{"compound": "Sr2SnF8", "space_group": "C2/m", "system": "Nb substituting for Sn, 1 in 4", "method": "PET-OMat-S (machine-learned potential)", "substitution energy [eV]": -2.39}
{"compound": "(101)-oriented Cu₂PSe₄ surface", "space_group": "I4̄2m", "system": "14.5 Å thick film", "method": "optB86b-vdW", "electronic density of states near the Fermi level (within about 0.2 eV) [states/eV per atom]": 0.851}